Calculated properties

r²SCAN molecular dynamics predicts that the recoil ejection of GeCl from the surface of bare p(2×2) buckled-dimer (100) surface of germanium modified by adding 0.8 HCl per square nanometer (single trajectory, recoil energy 6.716 eV, whole GeCl group kicked along the outward surface normal, 3 Ge–Ge bonds to the surface, group's Ge atom 2.04 Å below the topmost atom, 1.28 nm² cell, 0 K) has an Ek of GeCl normal to the surface (t = 165.79 fs) of 0.85 eV, an Ek of GeCl normal to the surface (t = 209.79 fs) of 0.61 eV and an Ek of GeCl normal to the surface (t = 260.39 fs) of 0.46 eV.
harmonic transition-state theory on r²SCAN+rVV10//rev-vdW-DF2 gives MoO₂* → MoO* + O* on Si-terminated Mo₃Si(110) with 14.8 Si/nm² preadsorbed (1.35 nm² surface supercell) (remark: the same calculation in rev-vdW-DF2 missed its lab check on clean surfaces' barriers; the surface itself rearranges; a ligand has nearly left the adsorbed molecule; the layer has a lower arrangement that the search missed; the saddle has no imaginary mode on a rigid slab; a lower path, on which other bonds change too, may exist; the barrier may be too low, as DFT didn't follow the whole path) a decadic logarithm of the forward rate coefficient in s⁻¹ at 200 °C of 7.7, a decadic logarithm of the forward rate coefficient in s⁻¹ at 300 °C of 8.6 and a decadic logarithm of the forward rate coefficient in s⁻¹ at 400 °C of 9.2.
DFT-r2SCAN gives an O atom (bonded to 3 Ga; 3.76 Å from the defect) at an O vacancy holding one H (charge +1; as H on metal; the missing O was bonded to 1 Ga and 2 Zn; nearest metals Zn at 2.0 Å, Ga at 2.1 Å, Zn at 2.3 Å, Ga at 2.9 Å and Ga at 3.2 Å) in amorphous gallium zinc oxide with an atomic Ga:Zn ratio of 1:1 (remark: such values missed their lab check; a learned potential made the glass; the sign means little, as η is near 1) a C_Q (e²qQ/h) of ¹⁷O of -4.16 MHz and an EFG tensor asymmetry of 0.90.
DFT-PBEsol gives interstitial iron (Feᵢ) diffusion in hexagonal germanium dioxide (path: the lowest for long-range travel along one line, charge +3) (remark: the supercell may bias an open shell's anisotropy; not checked against measurements) a rate of change of the diffusion barrier with equibiaxial tensile strain in the (001) plane of -40 meV/%, a lowest (signed) strain coefficient of the migration energy among orientations, under uniaxial tension along [100] of -34 meV/% and a maximum strain derivative of the migration barrier over orientations, uniaxial stress along [100] (tensile strain positive) of 21 meV/%.
r²SCAN-D4/SMD//B3LYP-D4 predicts that the aqueous oxidation of the Ge-Ge bond of GeH2(GeH3)-GeH3 (a cluster model of germanium) by HOCl (3 further explicit waters, etchant at 1 mol/L, one-step oxidation) (remark: this method missed its lab check; B3LYP-D4 and ωB97M-V disagree, so the saddle may be misplaced; only the oxidant's O transfer was searched, and its Cl transfer may be much faster; ωB97M-V's barriers for Ge and SiGe are far above those from measured etch rates) has a lg(k/s⁻¹) per bond from Eyring theory at 25 °C and c(etchant) = 1 mol/L of -2.6.
DFT-HSE06 gives the nitrogen–lanthanum complex (N_O–La_Zr) in ordered Hf₀.₅Zr₀.₅O₂ [Pc, no. 7] (ordered alloy, lowest-energy configuration for each charge state) (remark: not checked against measurements) a V_rel (q = +1, EF = VBM) of 17.8 Å^3 and a defect relaxation volume in charge state +1 at EF = E_CBM of 19.5 Å^3.
DFT-r2SCAN gives manganese substituting for bismuth (Mn_Bi) in Aurivillius-phase strontium bismuth tantalate [Cmc2₁, no. 36] a QTAIM charge of the Mn atom with the defect in the +4 charge state of 2.06 e, a QTAIM charge of the Mn atom with the defect in the +3 charge state of 2.02 e, a QTAIM charge of the Mn atom with the defect in the +1 charge state of 1.95 e, a QTAIM charge of the Mn atom with the defect in the 0 charge state of 1.77 e and a QTAIM charge of the Mn atom with the defect in the -1 charge state of 1.53 e.
LC-ωPBE-D3(BJ)/SMD//B3LYP-D4 predicts that the aqueous cleavage of the Si-H bond of Si(OSiH3)2(SiH3)-H (a cluster model of silicon's native oxide) by OH⁻ with N(CH3)4⁺ (3 further explicit waters, etchant at 1 mol/L, its parts already together, associative path) (remark: this method missed its lab check) has a relative Gibbs energy of the pre-reactive complex (25 °C, separated reactants as zero) of 24.9 kJ/mol, a Gibbs energy of activation for TS1 measured from the separated reactants (Si-O formation and H transfer, 25 °C) of 34.2 kJ/mol, a G(first intermediate, adduct) − G(separated reactants) at 25 °C of -10.1 kJ/mol, a ΔG‡(TS2) with respect to the separated reactants for Si–H bond scission at 25 °C of 17.3 kJ/mol, a free energy of intermediate 2, with the bond cleaved and a new group on the centre, relative to the isolated reactants at 25 °C of 7.4 kJ/mol and a ΔG(separated reactants → product complex) at 25 °C of -105.8 kJ/mol.
DD-PBE0 on HSE06 geometries predicts that the cadmium–carbon complex (Cd_In–C_P) in indium phosphide (charge -1, spin 1/2, about C3v symmetry, nucleus: In with 4 P at 2.56 to 2.57 Å, 6.24 Å from the atom with the most spin, mean of 3 alike) (remark: rough, as it's sensitive to the k-mesh; the isotropic part lacks core polarization) has an isotropic part of the ¹¹⁵In hyperfine interaction of 3.09 MHz and an anisotropic ¹¹⁵In hyperfine interaction constant b (A∥ = a + 2b) of 2.85 MHz.
r²SCAN+rVV10 predicts that the reaction Se-Se + HCl → Se-Cl + H-Se of one molecule with one Se-Se bond in GeSe₂ with an amorphous structure (at one 2.4 Å bond picked for a low transition state, with the attacked Se bonded to 1 Ge and 1 Se, and the leaving Se to 1 Ge and 1 Se at an angle of 94° to the bond, in the product) (remark: a learned potential made the glass) has a distance between the attacked and leaving Se atoms of 5.13 Å, a Se–Cl distance (attacked atom to the molecule's Cl) of 2.44 Å, an internuclear distance r from the transferred H to the Cl of the attacking molecule of 4.45 Å and a Se(leaving)–H(transferred) distance of 1.48 Å.
r²SCAN-D4/SMD//B3LYP-D4 predicts that H₃PO₄ attack on a Zr(OH)₃-OZr(OH)₃ cluster representing ZrO₂ with Zr–O bond rupture in aqueous medium (1 M etchant, 3 more waters treated explicitly, bond from the metal to the incoming group forms first) (remark: this method missed its lab check; the metal has fewer neighbors than in many solids, so may react far more easily than its film; the metal may hold too few waters; ωB97M-V's barriers on metals are below measured ones; forms with a further bridge, which can be much lower, were left out) has an overall free-energy barrier ΔG‡ (25 °C, largest climb from the reactants or any earlier minimum, even an off-pathway one) of 49.5 kJ/mol and a lg(k/s⁻¹) per bond from Eyring theory at 25 °C and c(etchant) = 1 mol/L of 4.1.
PBEsol ΔSCF on r²SCAN+rVV10 geometries predicts that an O atom (bonded to C and Hf; one of 4 alike) of intact adsorbed Hf(OEt)4 on β-Si₃N₄(0001) (6.0 NH₂/nm², 6.0 NH/nm²) (adsorbed at a surface density of 0.67 × 10¹⁴ per cm²) (remark: not checked against measurements) has a core-level O 1s binding-energy shift (relative to O bonded to C and Hf in gaseous Hf(OEt)4, a mean over 4 such atoms) of -1.46 eV.
B3LYP-D4/C-PCM predicts that the intermediate in the aqueous cleavage of the Si-O bond of Si(OH)₃-OSi(OSiH₃)₃ (a cluster model of SiO₂) by acid hydrolysis with H₃O⁺ (3 further explicit waters, etchant at 1 mol/L, associative path; at this point: adduct) has a Si–O_LG distance (LG: leaving group) of 1.914 Å.
RPBE//r²SCAN+rVV10 gives the etch step F(g) → F (on its neighbour Si), with the surface's Si-Si parted (the first reaction of F• near the Si-Si chain bond of (*Si)(*SiF)2SiF) on Si(110), with one F on each top Si atom (1.25 nm² cell) (remark: not checked against measurements) a ΔE from the separated reactants to the product of -3.20 eV.
transition-state theory on RPBE with r²SCAN+rVV10's prefactor predicts that a single Pt atom adsorbed on W(100) (remark: the same calculation in r2SCAN+rVV10 missed its lab check on barriers) has a site-to-site jump frequency per path along the second-easiest direction at 25 °C of 4.5 s⁻¹, a site-to-site jump frequency per path along the second-easiest direction at 100 °C of 940 s⁻¹, a site-to-site jump frequency per path along the second-easiest direction at 250 °C of 410000 s⁻¹ and a site-to-site jump frequency per path along the second-easiest direction at 400 °C of 1.2e+07 s⁻¹.
RPBE ΔSCF on r²SCAN+rVV10 geometries gives a C atom (in C2H6N; bonded to 3 H and N; one of 2 alike) of the adsorbed product of the step Ti(NMe2)4 → Ti(NMe2)3* + NMe2* on adsorbate-free Cu (100) facet (adsorbed at a surface density of 0.99 × 10¹⁴ per cm²) (remark: its lab check passed, but had no case like this; the product may have lower forms) an EB(C 1s) (EF = 0, calibrated to one experimental line) of 285.23 eV.
harmonic transition-state theory on optB88-vdW//rev-vdW-DF2 predicts that the reaction Ti(N(CH3)2)2Cl2* + SiI3* → Ti(N(CH3)2)2Cl* + SiClI3* on Si-terminated C49-TiSi2(021) (axes a < c < b) (remark: the same calculation in rev-vdW-DF2 missed its lab check on barriers; further bonds break past the saddle) has a base-10 logarithm of the per-site reverse rate constant in s⁻¹ at 300 °C and unit coverages of 13.1.
binary-encounter-Bethe (BEB) theory on G0W0 levels//ωB97X-D3(BJ) gives gaseous WO2Br2 (name: dibromodioxotungsten) (remark: not checked against measurements) a total ionization cross section at an incident electron energy of 100 eV of 14.5 Å², a total ionization cross section at an incident electron energy of 200 eV of 11.6 Å², a total ionization cross section at an incident electron energy of 500 eV of 6.90 Å² and a total ionization cross section at an incident electron energy of 1000 eV of 4.20 Å².
DFT-PBEsol gives zinc blende GaN with Zn on 8.33% of the cation sites and Ge on 8.33% of the cation sites (stress-free, one quasi-random Ga40Zn4Ge4N48 cell) (remark: not checked against measurements) a ΔE vs. wurtzite (B4) of -8.5 meV per formula unit.
DD-RSH-CAM gives a ruthenium interstitial (Ruᵢ) in zinc-blende ZnS [F4̄3m, no. 216] (remark: a lower state may be missing; this method missed its lab check on levels) a zero-phonon line for electron capture in charge state +2 of 2.41 eV, an E_rel (e⁻ capture at q = +2) of 0.64 eV, an avg. phonon energy (e⁻ capture at q = +2) of 30 meV, a lower bound on the HR factor for electron capture at charge +2 of 21.0, a classical ΔEb for nonradiative electron capture at charge +2 of 1.23 eV and an emission maximum assuming radiative electron capture by a center of charge +2 of 1.77 eV.
r²SCAN+rVV10//rev-vdW-DF2 predicts that WF₆ adsorbed on the silicon-terminated (112) face of tetragonal WSi₂ already covered with 6.4 chlorine atoms per square nanometer (1.24 nm² surface supercell) (remark: the same calculation in rev-vdW-DF2 missed its lab check on clean surfaces; the surface itself rearranges; the layer has a lower arrangement that the search missed; may include a further rebuilding of the surface; it binds differently on the clean surface) has a shift in adsorption energy vs. the clean surface (positive if weaker) of 1.08 eV.
DFT-r2SCAN gives Zr diffusion within the Σ5 symmetric tilt grain boundary with (210) boundary plane and [001] tilt axis in fcc Al (remark: this method missed its lab check) a substitutional Zr energy relative to the most stable Zr site there of 0.00 eV, a relative energy of the substitutional Zr–vacancy pair on Al sites, referenced to the most stable Zr state there of 0.44 eV and a ΔE_int for Zr (interstitial or interstitialcy, relative to the most stable Zr state there) of 0.23 eV.
LC-ωPBE gives O-vacancy defect near the interface of an amorphous La₂O₃ film on amorphous SiO₂ (1.2 Å into the amorphous SiO2 from interface 1, total charge 0, reaction: Si-Si + a free H atom → Si• + H-Si, or a bridge of H) (remark: one path at one site in one model; not checked against measurements) an energy of the initial state relative to the neutral site alone and an isolated H atom of -0.02 eV, a relative energy of the transition state, referenced to the neutral site plus a free H atom of 0.06 eV and a final-state energy relative to the neutral site and a free H atom of -1.22 eV.
DFT-PBEsol predicts that rock-salt MgO with 4 Sc for Mg and 2 Mg vacancies in 16 formula units (lowest arrangement found, stress-free, space group C2/m, pseudocubic axes a ≤ b ≤ c) (remark: the same calculation in r2SCAN+rVV10 missed its lab check) has a frequency of the a-polarised soft phonon of 322 cm⁻¹, a soft-mode wavenumber along b of 322 cm⁻¹, a soft-mode frequency along the c axis of 203 cm⁻¹, a proportion of the ionic dielectric response along a arising from the soft phonon of 0.10, a relative weight of the soft mode in the phonon part of the permittivity (E ∥ b) of 0.10 and a soft-mode share of the c-axis lattice permittivity of 0.19.